formula & symmetry & case & method & remark & result \\
\hline
Fe_W+V_Se defect complex in free-standing 2H-WSe$_{2}$ single layer & - & - & rev-vdW-DF2 & its spin or shape changed in this method; such values missed their lab check & E(+/0) - E$_{VBM}$ -0.03 eV; donor ionization energy (+/0) 1.63 eV; position of the +1/0 defect transition level relative to E$_{vac}$ -5.34 eV; acceptor ionization energy (0/-) 1.26 eV; E$_{CBM}$ - E(0/-) 0.34 eV; position of the 0/-1 defect transition level relative to E$_{vac}$ -4.05 eV \\
Si2ON2 & Cmc21 & Cd on Si's site & DD-RSH-CAM & the carriers may be the host's own; a charge may not be stable; the host's gap may be too wide & E(4+/2+) - E$_{VBM}$ 0.94 eV; E$_{CBM}$ - E(4+/2+) 7.17 eV \\
2H-molybdenum(IV) sulfide & - & C substituting for S & DFT-HSE06 & - & acceptor ionization energy (0/-) 0.67 eV; E$_{CBM}$ - E(0/-) 0.77 eV \\
Dy$_{2}$O$_{3}$ (dysprosium(III) oxide) & Ia-3 & S substituting for O & r2SCAN with HSE06 band edges & an unsure finite-size correction; the host's gap may be too narrow; 4f levels left out & E(6+/4+) - E$_{VBM}$ 0.85 eV; E$_{CBM}$ - E(6+/4+) 4.60 eV; E(4+/2+) - E$_{VBM}$ 0.95 eV; E$_{CBM}$ - E(4+/2+) 4.50 eV \\
Sb substitutional at the W site of freestanding single-layer 2H-WS$_{2}$ & - & - & r2SCAN+rVV10 + SOC & such values missed their lab check & E(+/0) - E$_{VBM}$ -0.16 eV; donor ionization energy (+/0) 1.87 eV; position of the +1/0 defect transition level relative to E$_{vac}$ -5.89 eV; acceptor ionization energy (0/-) 0.75 eV; E$_{CBM}$ - E(0/-) 0.96 eV; position of the 0/-1 defect transition level relative to E$_{vac}$ -4.98 eV \\
rutile MgF2 & P42/mnm & Sn on Mg's site & DD-RSH-CAM & the host's gap may be too wide & E(2+/0) - E$_{VBM}$ 8.05 eV; E$_{CBM}$ - E(2+/0) 6.15 eV; acceptor ionization energy (0/-) 12.18 eV; E$_{CBM}$ - E(0/-) 2.02 eV; E(-/2-) - E$_{VBM}$ 12.91 eV; E$_{CBM}$ - E(-/2-) 1.30 eV \\
B-niobia & - & Cr substituting for Nb & r2SCAN with HSE06 band edges & less sure for a partly filled d or f shell; the host's gap is unsure; this method missed its lab check & E(+/0) - E$_{VBM}$ 1.81 eV; donor ionization energy (+/0) 2.25 eV \\
4H-carborundum & - & P substituting for Si next to interstitial H, at a hexagonal (h) Si lattice site, total spin moment 1 μB in the +1 charge state and 0 μB in the 0 charge state, a metastable rather than ground state in the +1 charge state & DFT-r2SCAN & one charge is never the lowest (negative U); this method missed its lab check & E(+/0) - E$_{VBM}$ 0.29 eV; donor ionization energy (+/0) 2.32 eV \\
cubic boron nitride & - & C substituting for B next to a B vacancy, most stable configuration of each charge state & DFT-r2SCAN & not checked against measurements & E(-/2-) - E$_{VBM}$ 2.45 eV; pressure coefficient of the energy separation from the VBM up to the (-1/-2) level 7 meV/GPa; ∂(E$_{CBM}$ − ε(-1/-2))/∂P -3 meV/GPa \\
hexagonal lanthanum(III) oxide & P-3m1 & Se substituting for O, Wyckoff 1a site, coordinated by 6 La and 6 O, mean neighbour distance 2.94 Å & r2SCAN with HSE06 band edges & not converged with the cell's size; r2SCAN misplaces the host's 4f levels; the host's gap may be too narrow & acceptor ionization energy (0/-) 4.85 eV; E$_{CBM}$ - E(0/-) 0.44 eV \\
zinc-blende aluminium arsenide & - & interstitial W & G₀W₀@r2SCAN + r2SCAN relaxation energies & a lower state may be missing; spin-orbit coupling matters here, and is left out; less sure for a partly filled d or f shell; not converged with the cell's size; not checked against measurements & E(+/0) - E$_{VBM}$ 1.27 eV \\
low quartz (silicon dioxide) & - & Ir substituting for Si & DFT-HSE06 & spin-orbit coupling matters here, and is left out; less sure for a partly filled d or f shell; the host's gap may be too narrow & E(+/0) - E$_{VBM}$ 2.40 eV; donor ionization energy (+/0) 5.43 eV; acceptor ionization energy (0/-) 4.31 eV; E$_{CBM}$ - E(0/-) 3.51 eV; E(-/2-) - E$_{VBM}$ 6.55 eV; E$_{CBM}$ - E(-/2-) 1.27 eV \\
H on Se's site in free-standing monolayer 1T-HfSe2 & - & - & dielectric-dependent range-separated hybrid r2SCAN & a shallow level, mostly set by the cell's size; depends on the cell's size; such values missed their lab check & E(+/0) - E$_{VBM}$ 1.49 eV; donor ionization energy (+/0) 0.57 eV; position of the +1/0 defect transition level relative to E$_{vac}$ -5.00 eV \\
C (carbon) & Fd-3m & substitutional F atom, spin state with total moment 1 μB for defect charge +2 and 0 μB for defect charge +1 & DFT-HSE06 & may be a broken-symmetry spin state & E(2+/+) - E$_{VBM}$ 0.20 eV; E$_{CBM}$ - E(2+/+) 5.09 eV \\
wurtzite CdSe & P63mc & interstitial Co & r2SCAN+rVV10 with HSE06 band edges & a lower state may be missing; spin-orbit coupling matters here, and is left out; less sure for a partly filled d or f shell & E(2+/+) - E$_{VBM}$ 0.61 eV; E$_{CBM}$ - E(2+/+) 0.98 eV \\
ferroelectric lithium metatantalate & R3c & interstitial N & DFT-HSE06 & a lower state may be missing; the host's gap is unsure; this method missed its lab check & E(3+/2+) - E$_{VBM}$ 2.29 eV; E$_{CBM}$ - E(3+/2+) 3.20 eV; E(2+/0) - E$_{VBM}$ 2.60 eV; E$_{CBM}$ - E(2+/0) 2.88 eV; acceptor ionization energy (0/-) 3.43 eV; E$_{CBM}$ - E(0/-) 2.06 eV \\
ZnTe (zinc telluride) & F-43m & I substituting for Te & DFT-HSE06 & spin-orbit coupling matters here, and is left out; this method missed its lab check & E(+/-) - E$_{VBM}$ 2.19 eV; E$_{CBM}$ - E(+/-) 0.13 eV \\
interstitial Al in amorphous SiBCN containing 8% H & - & averaged over the lowest-energy site in each cell & PBEsol on r2SCAN geometries & not checked against measurements; the glass is a bond-switching model; the guest binds to a flaw of the glass in some cells; this method may prefer other sites; a charge between them is left out, as it didn't stay on the guest; inside a band & E(3+/+) - E$_{VBM}$ -0.20 eV \\
single interstitial La atom in a-Al$_{2}$SiO$_{5}$ & - & averaged over the lowest-energy site in each cell & HSE06 on r2SCAN geometries & not checked against measurements; a learned potential made the glass; a charge between them is left out, as it didn't stay on the guest & E(3+/+) - E$_{VBM}$ 4.08 eV \\
ScAl7N8 & Cm & interstitial W, an ordered alloy & r2SCAN with HSE06 band edges & a lower state may be missing; spin-orbit coupling matters here, and is left out; less sure for a partly filled d or f shell; the host's gap may be too narrow & E(2+/+) - E$_{VBM}$ 2.96 eV; E$_{CBM}$ - E(2+/+) 2.39 eV; E(+/0) - E$_{VBM}$ 4.22 eV; donor ionization energy (+/0) 1.13 eV \\
monoclinic zirconium oxide & P2$_{1}$/c & Au substituting for Zr, most stable configuration of each charge state & DD-r2SCAN & not checked against measurements & E(+/-) - E$_{VBM}$ 1.72 eV; pressure coefficient of the energy separation from the VBM up to the (+1/-1) level 10 meV/GPa; ∂(E$_{CBM}$ − ε(+1/-1))/∂P -8 meV/GPa \\
alpha-AlF3 & R-3c & S on F's site & r2SCAN with HSE06 band edges & the host's gap may be too narrow; this method missed its lab check & E(+/0) - E$_{VBM}$ 3.68 eV; donor ionization energy (+/0) 6.84 eV; acceptor ionization energy (0/-) 6.50 eV; E$_{CBM}$ - E(0/-) 4.01 eV \\
corundum (aluminium oxide) & - & In substituting for Al & DD-RSH-CAM & the host's gap may be too wide & E(0/2-) - E$_{VBM}$ 8.83 eV; E$_{CBM}$ - E(0/2-) 1.15 eV \\
monoclinic hafnium dioxide & - & Mg substituting for Hf, spin state with total moment 0 μB for defect charge 0 and 1 μB for defect charge -1 & DFT-r2SCAN & one charge is never the lowest (negative U); this method missed its lab check & acceptor ionization energy (0/-) 0.57 eV; E$_{CBM}$ - E(0/-) 4.01 eV \\